Simulation summary

r²SCAN run on Au3TaS3Te [R3m] finished: formation energy = -0.39 eV atom⁻¹
LDA run on HfPdSn intermetallic [Cmcm] (remark: doubtful: it includes the strain energy of another functional's geometry) finished: formation energy = -0.63 eV atom⁻¹
GGA-PBEsol run on Al3As3GaSb [P3m1] finished: formation energy = -0.29 eV atom⁻¹
r²SCAN run on MgZnSe2 (magnesium zinc selenide) [R-3m] finished: formation energy = -0.98 eV atom⁻¹
SevenNet-0 (machine-learned potential) run on V2NiSi2 (vanadium nickel silicide) [Immm] finished: formation energy = -0.52 eV atom⁻¹
r²SCAN run on NaYS2 (sodium yttrium sulfide) [I41/amd] finished: formation energy = -2.14 eV atom⁻¹
MACE-MPA-0 (machine-learned potential) run on Mg2Mn2Ti intermetallic [I4/mmm] finished: formation energy = -0.01 eV atom⁻¹
r2SCAN-L run on VAl intermetallic [Cmmm] finished: formation energy = -0.28 eV atom⁻¹